Calculated properties

| compound | space group | case | method | remark | result |
|---|---|---|---|---|---|
| PdNiPt<sub>2</sub>Te<sub>8</sub> | P-1 | - | r²SCAN+rVV10 | - | formation energy -0.36 eV/atom |
| Sn<sub>3</sub>MoSe<sub>8</sub> | - | atomically thin sheet | DFT (PBEsol) | not the ground state | workfunction 5.48 eV |
| AlHf<sub>2</sub> | I4/mmm | - | DFT-LDA | - | N(E) within ~0.2 eV of E<sub>F</sub> 0.465 states/eV per atom; average electron speed at the Fermi level 5.140 10⁵ m/s |
| V<sub>3</sub>Si<sub>5</sub>Ge | C2 | - | DFT (PBEsol) | - | bulk modulus 181 GPa |